Formula & Space group & System & Method & Result \\
\hline
LiSr2ReN4 & P21/m & - & r2SCAN+rVV10, without spin-orbit coupling, at 300 K & electron density-of-states effective mass 0.95 m_0; valence-band DOS effective mass 4.42 m_0 \\
monoclinic Na6Si2Se7 & #15 & neutral selenium vacancy & r2SCAN+rVV10 & change in total cell magnetization due to one vacancy 0.00 Bohr magnetons \\